First-principles data

formula  space group  theory  result
C7H5NSSe  P21/c  r2SCAN+rVV10 shifted to the HSE06 gap  photon energy at which the direct absorption coefficient reaches 1 μm⁻¹ 3.27 eV; calculated excess of the optical onset over the energy gap 0.03 eV; photon energy at which the direct absorption coefficient reaches 10 μm⁻¹ 3.35 eV; direct-transition absorption coefficient α(589 nm) 0.00 per μm; η_max of an ideal 0.5 μm thick solar cell (direct transitions only) 2.4 %
C2 Hf4 Se1  R-3m, No. 166  DFT (r2SCAN)  ΔHf -1.03 eV/atom
Co4 Sc1 Ti1  F-43m, No. 216  DFT (r2SCAN)  site-projected magnetic moment of Sc -0.36 μ_B; site-projected magnetic moment of Ti -0.89 μ_B; site-projected magnetic moment of Co 1.53 μ_B
Ga1 Pd2 Pr1  Pnma, No. 62  DFT (r2SCAN)  size of the Ga NMR quadrupolar coupling CQ 23.0 MHz; highest NQR transition frequency for Ga 11.5 MHz
Al1 In1 Ni2 Pd2 Zr2  P-4m2, No. 115  DFT (r2SCAN)  n(In 5s) per atom summed over filled states 1.1; band center ε_5s − EF of occupied In states -6.56 eV; n(In 5p) per atom summed over filled states 2.5; band center ε_5p − EF of occupied In states -3.07 eV; n(Al 3p) per atom summed over filled states 2.5; band center ε_3p − EF of occupied Al states -3.18 eV
As1 Ca1 P1 Pd2  I4mm, No. 107  DFT (r2SCAN)  G 40.1 GPa; Young's modulus 107 GPa; Poisson's ratio 0.33; volumetric mass density 6.70 g/cm³; K 107 GPa; universal anisotropy index A^U 0.35
Co4 Cs7 F15  P2_1/c, No. 14  hybrid DFT (HSE06)  calculated bandgap 4.96 eV
Pt1 Se3 Tl1 U1  Cmcm, No. 63  r2SCAN+rVV10  Fermi-level density of states g(EF) in the presence of SOC 0.46 per eV per atom
La3 Mg4 Pd4  Immm, No. 71  DFT (r2SCAN)  g(EF) 0.57 per eV per atom
In4 Ni2 Y1  Pnma, No. 62  DFT (r2SCAN)  Y 4d projected DOS at the Fermi level (states/eV per Y atom) 0.54; Ni 3d projected DOS at the Fermi level (states/eV per Ni atom) 0.43; In 5s projected DOS at the Fermi level (states/eV per In atom) 0.060; In 5p projected DOS at the Fermi level (states/eV per In atom) 0.27
Cl6 Np1 Tl2  P2_1/c, No. 14  r2SCAN+U  calculated Eg^dir 2.33 eV; calculated energy gap including spin-orbit interaction 2.19 eV
Au1 Sn1 Te1  P2_13, No. 198  r2SCAN+rVV10  imaginary dielectric function ε2 (interband only) at 0.5 eV 69; imaginary dielectric function ε2 (interband only) at 0.75 eV 61; imaginary dielectric function ε2 (interband only) at 1 eV 22; imaginary dielectric function ε2 (interband only) at 1.25 eV 21; imaginary dielectric function ε2 (interband only) at 1.5 eV 27; imaginary dielectric function ε2 (interband only) at 2 eV 28
Ag1 Ga1 O4 Si1  I-4, No. 82  DFT (r2SCAN)  volume per atom 14.0 Å³/atom
Sr3Au4Si4  Immm  DFT (r2SCAN)  Fermi-level density of states g(EF) in the presence of SOC 0.43 per eV per atom
Sr6YRh(BO3)6  R-3  r2SCAN+SOC  r²SCAN bandgap including SOC 2.73 eV
K2 Np2 O7  Imma, No. 74  hybrid DFT (HSE06)  calculated bandgap 3.48 eV
Al1 Ge1 Hf2  P2_1/m, No. 11  DFT (r2SCAN)  volume per atom 18.5 Å³/atom
double perovskite La2MgIrO6  -  DFT (r2SCAN)  Pugh's ratio B/G 2.41; longitudinal wave velocity 5.60 km s⁻¹; transverse acoustic velocity 2.89 km s⁻¹; average sound velocity 3.24 km s⁻¹; θ_Debye 416 K; minimum lattice thermal conductivity 1.2 W m-1 K-1
Au1 In2 Sr2  Amm2, No. 38  DFT (r2SCAN)  free-carrier plasma frequency 4.33 eV; RMS Fermi velocity 6.90 ×10⁵ m/s; electrical resistivity times electron MFP 19.1 ×10⁻¹⁶ Ω m²; minimum unscreened plasma frequency 2.92 eV; maximum Drude plasma frequency 5.17 eV; ρλ along the most favorable axis 14.2 ×10⁻¹⁶ Ω m²
Eu2 I2 Te1  R-3m, No. 166  r2SCAN+rVV10  n(Eu 5d) per atom summed over filled states 1.3; n(Eu 4f) per atom summed over filled states 7.0; europium 4f band centre (filled states only, valence band top at zero) -0.22 eV; n(Te 5s) per atom summed over filled states 1.6; tellurium 5s band centre (filled states only, valence band top at zero) -11.68 eV; n(Te 5p) per atom summed over filled states 4.6
Ga2 Sn1 Sr5  I4/mcm, No. 140  DFT (r2SCAN)  volume per atom 35.9 Å³/atom
Ba1 Na2 O7 U2  I4/mmm, No. 139  r2SCAN+U  bulk modulus B 92 GPa
C11H21NO7  P2_1, No. 4  hybrid DFT (HSE06)  calculated Eg^dir 5.45 eV; calculated energy gap including spin-orbit interaction 5.42 eV
MgHfZn17  R3m  DFT (r2SCAN)  Vzz at the Mg nucleus 1.06 ×10²¹ V/m²; Mg-site field-gradient asymmetry parameter 0.00; size of the Mg NMR quadrupolar coupling CQ 5.11 MHz; highest NQR transition frequency for Mg 1.53 MHz; Vzz at the Hf nucleus 4.75 ×10²¹ V/m²; Hf-site field-gradient asymmetry parameter 0.00